antiparallel bilayer PtS2 halfway between the AbC AcB and AbC BaC stackings, site order bottom to top, uppercase = anion, symmetric double-gate doping, T_el = 300 K, fixed ions by r²SCAN+rVV10 (remark: not checked against measurements) => electronic free energy relative to AbC AcB stacking with 3×10¹³ holes per cm² 23.68 meV per unit cell, electronic free energy relative to AbC AcB stacking with 1×10¹³ holes per cm² 22.90 meV per unit cell, electronic free energy relative to AbC AcB stacking with 0.3×10¹³ holes per cm² 22.55 meV per unit cell, electronic free energy relative to AbC AcB stacking with no carriers 22.40 meV per unit cell, electronic free energy relative to AbC AcB stacking with 0.3×10¹³ electrons per cm² 22.35 meV per unit cell, electronic free energy relative to AbC AcB stacking with 1×10¹³ electrons per cm² 22.23 meV per unit cell